Computed values

With HSE06 on r2SCAN geometries, we obtain for a Ga atom (neighbours O at 1.95, 1.99 and 2.02 Å; H at 1.56 and 1.85 Å; nearest metal Ga at 2.94 Å; 1.56 Å from the defect) at an O vacancy holding two H (charge 0; as two H on metals; the missing O was bonded to 1 Ga and 2 Zn; nearest metals Ga at 1.8 Å, Zn at 2.0 Å, Zn at 2.8 Å, In at 2.9 Å and Ga at 3.7 Å) in low-density a-InGaZnO4 (ρ = 4.75 g/cm³) (remark: such values missed their lab check; a learned potential made the glass) a NQCC C_Q for Ga-71 of -38.8 MHz and a ηQ of 0.85.
Calculations on the reaction O-H* + Ru(acac)3 → O-Ru(acac)2* + Hacac (Ru(acac)3 = tris(acetylacetonato)ruthenium) at a full inhibitor layer of acetic acid (bound by AcOH + OH* → C2H3O2* + H2O; 3.4 per nm²), less one molecule per cell, on a-SiO2 with a surface OH coverage of 4.1 per nm² (1.45 nm² supercell, gas pressure 10 Pa) with transition-state theory on r2SCAN+rVV10 (remark: not checked against measurements; crowded by its periodic images; from a constrained structure, not a true saddle; one patch of a glass that a learned potential made; the slab has a lower form; the top may be a constrained point on the way into the layer; with estimated vibrations) yield a log10(net TOF / s⁻¹) at 150 °C, without competing reactions of -12.3, a log10(net TOF / s⁻¹) at 250 °C, without competing reactions of -10.9 and a log10(net TOF / s⁻¹) at 350 °C, without competing reactions of -9.9.